Computed values

HfO2 with the monoclinic P21/c crystal structure (clamped to the polar phase's (111) plane at +1% biaxial strain, in its own lowest orientation) was studied in GGA-PBEsol (remark: not checked against measurements), where its energy relative to the polar Pca21 film equals 18.1 meV per formula unit.
Within r²SCAN+rVV10, polar orthorhombic (Pca21) Hf0.5Zr0.5O2 with Ce on 6.25% of the cation sites (clamped to the polar phase's (111) plane at 0% biaxial strain, in its own lowest orientation, one quasi-random Hf15Zr15Ce2O64 cell) (remark: not checked against measurements) is found to have an energy relative to the polar Pca21 film of 0.0 meV per formula unit.